At the RPBE//rev-vdW-DF2 level, SiH₄* on (CH₃)₃CN-precovered Mo(110), 2.9 (CH₃)₃CN nm⁻² (supercell area of 1.75 nm²) (remark: the same calculation in rev-vdW-DF2 missed its lab check on clean surfaces; it may split as it lands; an adsorbed state may be short-lived; the clean surface's cell may differ in width) shows a coverage-induced change in adsorption energy from the clean surface (positive if weaker) of 0.67 eV.
At the optB88-vdW//rev-vdW-DF2 level, CH2OH adsorbed on Ru(10-15) precovered with 1.8 PhEt per nm² (1.69 nm² cell, PhEt: ethylbenzene) (remark: the same calculation in rev-vdW-DF2 missed its lab check on clean surfaces; the clean surface's cell may differ in width) shows a coverage-induced change in adsorption energy from the clean surface (positive if weaker) of 0.45 eV.